formula & symmetry & method & (ρλ)_max (worst axis) [10⁻¹⁶ Ω m²] & ratio of the highest to the intermediate plasma energy ħω_p \\
\hline
RhBi2 & #2 & r²SCAN+D4 & 93.0 & 1.32 \\